DFT results

According to DFT (r2SCAN), rutile GeO₂ (P42/mnm) containing 2.2×10²¹ cm⁻³ substitutional W on Ge sites (6.25% site fraction) (periodic array of neutral dopants, at the undoped r2SCAN lattice, site symmetry mmm) (remark: the same calculation in HSE06 missed its lab check; another form is close in energy, and other methods may prefer it; dopant states pin the Fermi level, so the carrier count is an estimate) has a relative SOC correction to m_opt for the undoped host with rigid bands at the same electron concentration n of 0.0 %.